OsNi2Te6 [P-31m, No. 162]
functional: LDA
formation energy: -0.1 eV per atom

BiAlS2 [P2/c]
functional: r²SCAN
formation energy: -0.9 eV per atom

Hg2ZnS3 [Cmc21]
functional: r²SCAN
ionisation energy of a hydrogen-like donor: 4.9 meV
effective Bohr radius of a hydrogenic donor: 94.4 Å
static permittivity εs in the screened Coulomb potential of a point charge: 15.6

RhSc7O12 (111) surface [C2/c, No. 15]
functional: r²SCAN
r2SCAN molecular adsorption energy of H2: -0.70 eV

CoLa2NaO6 [P2_1/c, No. 14]
functional: r²SCAN
density: 6.12 g/cm3
energy relative to the most stable decomposition products: 31 meV atom⁻¹
cohesive energy per atom: 5.56 eV per atom

InKF3 [P2_1/c, No. 14]
functional: r2SCAN+rVV10
magnetic moment: 0.0 μB per atom

Zr21Lu6C26 [Fm-3m, No. 225]
functional: r²SCAN
bulk modulus: 202 GPa

LiMg7Ti8O24 [R3]
functional: r2SCAN+U
formation energy: -3.1 eV per atom

Sc3ZnN [Pm-3m]
functional: r²SCAN
bulk modulus: 114 GPa

Dy2ZnGa2O7 [Pnnm]
functional: r²SCAN
rigidity modulus: 70 GPa
E: 185 GPa

ZnV [Cmme, No. 67], no spin
functional: r²SCAN
formation energy: 0.0 eV per atom

Ni8SiSe15 [Cm, No. 8]
functional: r²SCAN
rigidity modulus: 49 GPa
E: 123 GPa

Al5ZnRh6 [Immm, No. 71]
functional: r²SCAN
rigidity modulus: 119 GPa
E: 300 GPa

Zn6O5F2 [I-4m2, No. 119]
functional: r²SCAN
density: 5.45 g/cm3
energy relative to the most stable decomposition products: 50 meV atom⁻¹
cohesive energy per atom: 3.71 eV per atom

sodium bismuth sulfide [C2/m, No. 12]
functional: r2SCAN+rVV10
density: 5.30 g/cm3
energy relative to the most stable decomposition products: 12 meV atom⁻¹
cohesive energy per atom: 3.34 eV per atom

Au3Cu5Te [P4/nmm, No. 129]
functional: r²SCAN
volume per atom: 15 A^3/atom

HfNa8Ge4Se12 [P2, No. 3]
functional: r²SCAN
volume per atom: 26 A^3/atom

CaY6ThC10 [P2/m]
functional: r²SCAN
volume per atom: 16 A^3/atom

ScTe2 (0001) surface [P-3m1, No. 164]
functional: LDA
vacuum work function: 5.7 eV

CsBaHfTaO6 [Cmcm]
functional: HSE06
calculated direct band gap: 3.60 eV

Ag [Fm-3m]
functional: r²SCAN
formation energy: 0.0 eV per atom

LaK2Sb3O10 [P23, No. 195]
functional: r2SCAN+U
volume per atom: 14 A^3/atom

NiMgK2Si2O7 [P312, No. 149]
functional: r2SCAN+U
remark: the magnetic order is undecided
magnetic moment: 0.2 μB per atom

LaInN2 [Pnma]
functional: HSE06
calculated direct band gap: 1.72 eV
calculated band gap in the presence of spin-orbit coupling: 1.66 eV
density: 7.63 g/cm3
energy relative to the most stable decomposition products: 55 meV atom⁻¹